DFT results

ordered Hf<sub>0.5</sub>Zr<sub>0.5</sub>O<sub>2</sub> [Cmmm, No. 65], substitutional cerium impurity at the hafnium site (Ce<sub>Hf</sub>)
functional: DFT (r2SCAN)
nearest-neighbour Ce–O distance, charge state -1: 2.27 angstrom
Ce off-site displacement, q = -1: 0.00 angstrom